Simulation summary

Cu₂PtSi (Imm2) by r²SCAN → Re εr at 633 nm wavelength -6.7, imaginary part of the dielectric constant at a wavelength of 633 nm 21
TaRuRhCu (F-43m) by r²SCAN → Re εr at 633 nm wavelength 4.3, imaginary part of the dielectric constant at a wavelength of 633 nm 20